formula, space group, method, bulk modulus [GPa]
Sr2LuTaO6, Fm-3m, r²SCAN, 161